First-principles data

* monoclinic HfO2 (P21/c), interstitial W, net spin 1 μB at charge +3 and 0 μB at charge +2: DFT (r2SCAN) (remark: such values missed their lab check) emission width at 0 K (electron capture at charge +3) 0.45 eV
* (CH3)3CN-precovered Mo(321) (3.0 (CH3)3CN per nm²) with adsorbed N2H4, supercell area of 1.67 nm²: rev-vdW-DF2 (remark: this method missed its lab check on clean surfaces; the layer has a lower arrangement that the search missed; the search may have missed a lower arrangement of the layer; the clean surface's cell may differ in width) change in adsorption energy from the clean surface (positive if weaker) 0.26 eV